Calculated properties

compound & symmetry & case & theory & remark & result \\
\hline
bare m-ZrO$_2$(-111) surface & - & C atom (bonded to 2 H and 2 C; one of 2 alike) of intact adsorbed Ru(EtCp)2, θ = 0.75 nm⁻² & HSE06 ΔSCF on r2SCAN+rVV10 geometries & its lab check passed, but had no case like this & core-level C 1s binding energy (from the vacuum level of the adsorbate-free surface, calibrated to one measured line) 290.50 eV \\
aqueous cleavage of the Si-Cl bond of Si(OSiH3)2(OH)-Cl (a cluster model of SiO2 with leftover Cl) by water & - & neat H₂O, associative path, 3 added explicit H₂O & ωB97M-V/SMD//B3LYP-D4 & this method missed its lab check & Gibbs energy barrier at 25 °C (largest rise from the reactants or any minimum reached first) 41.9 kJ/mol; log10 of the Eyring rate per bond in s⁻¹ (25 °C, in pure water) 5.5 \\
low-density amorphous InGaZnO$_4$ (4.75 g/cm³) & - & In atom (bonded to 6 O; 2.48 Å from the defect) at interstitial H (charge +1; as a hydroxyl; nearest metals Zn at 2.4 Å, In at 2.5 Å, Zn at 2.6 Å, Ga at 3.3 Å and Ga at 3.7 Å) & r²SCAN & not checked against measurements; a learned potential made the glass; without the cell's charged background, about 0.2 eV higher per unit of positive charge; with the core hole its sign may differ & initial-state In 1s binding-energy shift (relative to its element's mean in the defect-free film) -0.11 eV; initial-state In 1s binding-energy shift (relative to the same atom without the defect) 0.41 eV \\
the gas-phase reaction TeBr2 + NH3 → TeBr(NH2) + HBr & - & - & r2SCAN-D4//PBE0-D3(BJ) & not checked against measurements; the barrier from the reactants' complex may be much higher & activation enthalpy at 298 K (one step, from separated reactants) 92.5 kJ/mol \\
bare Ru(0001) slab & - & dicarbonyl(cyclopentadienyl)cobalt adsorbed on a full inhibitor layer of acetylacetone (enol) (bound by Hacac → C5H7O2* + ½ H2; 2.5 per nm²), less one molecule per cell,, 1.57 nm² supercell & rev-vdW-DF2//r2SCAN+rVV10 & not checked against measurements & molecular adsorption energy (negative if bound) -0.69 eV \\
amorphous HfO2 with 6.7 OH per nm², carrying the product of MoCl5 → MoCl4* + Cl* & - & H2 adsorbed, 1.19 nm² cell & rev-vdW-DF2//r2SCAN+rVV10 & not checked against measurements; one patch of a glass that a learned potential made & molecular adsorption energy (negative if bound) -0.03 eV \\
reaction cyclo[CH(SiH3)CHCHCHCH]* → (Cp)* + SiH3* on Si/Ti-terminated C54-TiSi2(131) (axes a < b < c) & - & - & harmonic transition-state theory on r2SCAN+rVV10//rev-vdW-DF2 & the same calculation in rev-vdW-DF2 missed its lab check on barriers & log10 of the forward rate constant in s⁻¹ (200 °C) 7.1; log10 of the forward rate constant in s⁻¹ (300 °C) 8.2; log10 of the forward rate constant in s⁻¹ (400 °C) 9.0; log10 of the backward rate constant in s⁻¹ (300 °C, per site at unit coverages) -3.8; log10 of the reaction probability per collision from the gas (300 °C) 0.0 \\
rhombohedral YOF & R-3m & C on O's site & HSE & - & emission width at 300 K (hole capture at charge +1) 0.79 eV \\
exchange reaction SiBr$_4$(g) + BH$_3$(g) → SiHBr$_3$(g) + BH$_2$Br(g) & - & - & CCSD(T)//ωB97X-D3(BJ) & not checked against measurements & reaction enthalpy at 298 K -11.3 kJ/mol \\
interstitial C at the asymmetric Σ51 (1 -4 0)/(-10 -2 7) GB (48.9°) in bcc Mo & - & site ranked 90 of 123 by stability with a machine-learned interatomic potential (1 = most stable), 0.81 solute atoms/nm² & r²SCAN & not checked against measurements & segregation energy from its most stable site in bulk Mo (negative if bound) -0.38 eV \\
gaseous TeHEt & - & name: ethylhydridotellurium & ωB97M-V//ωB97X-D3(BJ) & - & change in the cation's energy on relaxing from the neutral's geometry -0.02 eV \\
CaF2-type CoSi$_2$ & - & Co-site vacancy (V$_{\mathrm{Co}}$) & r²SCAN & not checked against measurements & relaxation volume -3.7 Å³; slope of the formation energy with tensile biaxial strain in the (001) plane 36 meV/%; slope of the formation energy with tensile strain under uniaxial stress along [100] 11 meV/% \\
a-Si$_3$N$_4$ with 4.3 NH$_2$/nm² and 4.3 NH/nm² & - & surface Si atom (bonded to 4 N; 3.6 Å below the adsorbate-free surface's top heavy atom) beside intact adsorbed Zr(NMe2)4, θ = 0.86 nm⁻² & PBEsol ΔSCF on r2SCAN+rVV10 geometries & its lab check passed, but had no case like this; one small patch, and a learned potential made the glass; the surface is metastable, as it has a lower form; partly dissociated, with a bond stretched by over 18%; a bond of the surface opens & core-level Si 2p3/2 binding energy (from the vacuum level of the adsorbate-free surface, calibrated to one measured line) 105.18 eV; core-level Si 2p3/2 binding-energy shift (relative to the substrate's own line) 0.07 eV \\
diamond cubic Si & Fd-3m & C on Si's site next to interstitial Cr, charge 0, spin 2, about Cs symmetry & HSE & - & net spin on all the C atoms -0.06 electrons; net spin on all the Cr atoms 3.70 electrons; net spin on all the Si atoms 0.37 electrons \\
indium-doped Ga$_{0.75}$Sc$_{0.25}$N, rocksalt phase, doping level 2.08% of cation sites & - & cell and ions relaxed to zero stress, single Ga$_{35}$Sc$_{12}$InN$_{48}$ SQS cell & r2SCAN+rVV10 & this method missed its lab check & energy relative to the wurtzite phase 468.5 meV per formula unit \\
a free-standing (011) film of 16 cation layers cut from monoclinic (P21/c) Hf0.5Zr0.5O2 & - & Hf and Zr in alternate planes, bare & PBEsol on r2SCAN+rVV10 geometries & not checked against measurements & surface energy (mean of both faces) 1.56 J/m²; energy relative to the bulk monoclinic (P21/c) phase 228.4 meV per cation; magnitude of the difference between its faces' vacuum levels 0.03 eV \\
Ir(CH3C(O)CC(CH3)O) adsorbed on Ir(111) & - & - & optB88-vdW//rev-vdW-DF2 & the same calculation in rev-vdW-DF2 missed its lab check & formation energy (against Ir(s), CH4(g), H2O(g) and H2(g)) 5.67 eV \\
CsCl-type NiAl bicrystal with Cl-for-Ni substitution at its Σ5 (210)[001] symmetric tilt boundary & - & GB solute coverage = 2.73 atoms nm⁻² & PBEsol + Landauer transport & the same calculation in r2SCAN missed its lab check on pure metals' clean boundaries; the solute changed the boundary's structure; may not be converged & specific resistance added to the clean boundary's 0.406 fΩ m²; specific resistance 1.19 fΩ m²; mean electron reflection probability 54.9 %; Landauer conductance per area 0.4613 ×10¹⁵ S/m² \\
CCHCHCCC/IrAl(110) with mixed Al/Ir termination & - & - & r2SCAN+rVV10//rev-vdW-DF2 & the same calculation in rev-vdW-DF2 missed its lab check & formation energy (against CH4(g) and H2(g)) 9.28 eV \\
GaAs (F-43m) with Be on 3.12% of the Ga sites (6.9×10²⁰ cm⁻³) & - & periodic array of neutral dopants, at the undoped r2SCAN lattice, no spin-orbit coupling & TASK on r2SCAN geometries & not checked against measurements & band velocity relative to the undoped band's (corrected for the array's band folding, at the Fermi surface) 0.99; spectral weight kept by the unfolded band (at the Fermi surface) 99 %; share of the band on Be (at the Fermi surface) 0.6 %; share of the band on the replaced atom before doping (at the Fermi surface) 0.8 % \\
splitting of chemisorbed CH$_2$NH into adsorbed CH$_2$N and a hydrogen adatom on Si-terminated WSi$_2$(112) with the tetragonal structure & - & - & rev-vdW-DF2 & not checked against measurements & reaction energy (each species adsorbed separately) -0.29 eV \\
one Ge-for-Si substitution 4.6 Å deep in NiSi$_2$(111) with Si termination & - & - & rev-vdW-DF2 & this method missed its lab check on pure metals & substitution energy (Ge taken from solid Ge, Si returned to solid Si) 0.43 eV \\
Pca2_1 ZrO$_2$(001) ferroelectric capacitor with WSi$_2$(110) top and bottom electrodes in short circuit & - & 8 cation planes thick, tetragonal WSi2 strained to fit the film, abrupt single-domain model, polarization counted from cubic fluorite, at the interface that the polarization points away from & r2SCAN+rVV10 & not checked against measurements; the electrode is strained by up to 7.2% & distance from the film's outermost cations to the electrode's first plane 3.26 Å; buckling of the electrode's first plane 1.22 Å; Bader charge of the nearer half of the electrode 3.90 e/nm²; mean Bader charge of the film's outermost O -1.43 e; greatest height of the film's O beyond its outermost cations 1.48 Å \\
reaction Ti(C2H4)CpCl2* → TiCpCl2* + C2H4* on Al-terminated Al3Ti(110) & - & - & optB88-vdW//rev-vdW-DF2 & this method puts whole depositions too far uphill & reaction energy (each species adsorbed separately) -0.57 eV \\
gaseous SiCl3(NiPr2) & - & name: trichloro(diisopropylamino)silane & ωB97M-V//ωB97X-D3(BJ) & - & change in the cation's energy on relaxing from the neutral's geometry -0.47 eV \\
Hf$_{0.5}$Zr$_{0.5}$O$_2$:(V,N) in the polar Pca2₁ phase, 6.25% cation-site V and 3.12% anion-site N & - & zero stress, one Hf$_{15}$Zr$_{15}$V$_2$O$_{62}$N$_2$ SQS supercell, coherent switching, oxygen moving across the cation planes, Pbcm pathway & r2SCAN+rVV10 & - & volume per cation site (at the transition state) 32.47 Å³; calculated band gap (at the transition state) 2.51 eV \\
gas-phase dissociative electron attachment e⁻ + MgCpBr → MgBr⁻ + Cp & - & - & PBE0-D3(BJ)//ωB97X-D3(BJ) & not checked against measurements & thermochemical threshold energy at 0 K 1.88 eV \\
amorphous oxide of In and Ga in the atomic ratio 1:2 & - & O atom (bonded to 2 In and 2 Ga at 1.98 to 2.34 Å), undefected host, quenched structure no. 2 & HSE06 on r2SCAN geometries & such values missed their lab check; a learned potential made the glass & quadrupole coupling C_Q of ¹⁷O -3.75 MHz \\
amorphous oxide with a metal composition of In:Ga:Zn = 5:1:6 & - & O atom (bonded to 2 In and 2 Zn; 3.17 Å from the defect) at an O vacancy holding one H (charge +1; as H on metal; the missing O was bonded to 2 In and 2 Zn; nearest metals Zn at 2.2 Å, In at 2.2 Å, Zn at 2.6 Å, Zn at 2.6 Å and In at 2.7 Å) & r²SCAN & such values missed their lab check; a learned potential made the glass & quadrupole coupling C_Q of ¹⁷O 3.22 MHz; field-gradient asymmetry η 0.60 \\
Ru_Mo in MoSi$_2$(10-11) (hexagonal, Si termination, site depth 1.2 Å) & - & - & BEEF-vdW on rescaled rev-vdW-DF2 geometries & the same calculation in rev-vdW-DF2 missed its lab check on pure metals & substitution energy (Ru taken from solid Ru, Mo returned to solid Mo) -0.38 eV; segregation energy (from the like site 4.6 Å deep, negative if this site is favored) -0.54 eV \\
O vacancy occupied by two H in amorphous In-Ga-Zn oxide with In:Ga:Zn = 4:2:3 & - & - & HSE06 (relaxed in HSE06) & a learned potential made the glass; not checked against measurements; in r2SCAN it would probably ionise first at some sites & standard deviation over sites of the lowest single-hop barrier (charge 0, H moves among the metals) 0.41 eV \\
a-SiO$_2$ (4.1 OH/nm²) & - & reaction OH* + aniline → NHPh* + H2O, 1.45 nm² supercell & r2SCAN+rVV10 & not checked against measurements; one patch of a glass that a learned potential made; the slab has a lower form & reaction energy (from the separated reactants to the separated products) 0.47 eV \\